Simulation summary

CdS (P63mc, #186), I3 (T2) stacking fault on (0001), periodic images 54 Å apart by r²SCAN (remark: not checked against measurements) => calculated band gap narrowing 0.022 eV, valence band edge relative to the perfect crystal's 0.007 eV, conduction band edge relative to the perfect crystal's -0.015 eV
SiC (P63mc, #186), double Shockley stacking fault (6,2) on (0001), polytype 4H, Zhdanov numbers along the outward normal of the Si face, biaxially compressed by 2% in-plane, one fault per 51 Å by TASK on r2SCAN geometries (remark: not checked against measurements) => calculated band gap narrowing 0.677 eV, valence band edge relative to the perfect crystal's 0.039 eV, conduction band edge relative to the perfect crystal's -0.638 eV
InAs (F-43m), inclusion of four hexagonally stacked layers on (111), both faces together, repeated every 56 Å by HSE06 on r2SCAN geometries (remark: not checked against measurements; the cell has little or no gap; a shift away from the gap comes only from the repetition) => calculated band gap narrowing -0.006 eV, valence band edge relative to the perfect crystal's 0.012 eV, conduction band edge relative to the perfect crystal's 0.018 eV
GaAs (F-43m, #216), coherent twin boundary on (111), rotational twin, 2% biaxial compressive strain in-plane, periodic images 36 Å apart by HSE06 on r2SCAN geometries (remark: not checked against measurements; a shift away from the gap comes only from the repetition) => calculated band gap narrowing 0.006 eV, valence band edge relative to the perfect crystal's 0.012 eV, conduction band edge relative to the perfect crystal's 0.006 eV
BN (P63mc, #186), inversion domain boundary of the type IDB* on (10-10), periodic images 31 Å apart by TASK on r2SCAN geometries (remark: not checked against measurements) => calculated band gap narrowing 0.003 eV, valence band edge relative to the perfect crystal's 0.000 eV, conduction band edge relative to the perfect crystal's -0.003 eV
ZnS (F-43m, #216), antiphase boundary on (110), after in-plane rigid-body translation from the ideal structure, 3% tensile strain normal to the plane, including work against the constant stress, fault spacing 32 Å by HSE06 on r2SCAN geometries (remark: not checked against measurements) => calculated band gap narrowing 1.769 eV, valence band edge relative to the perfect crystal's 1.372 eV, conduction band edge relative to the perfect crystal's -0.397 eV, calculated band gap without the fault 3.162 eV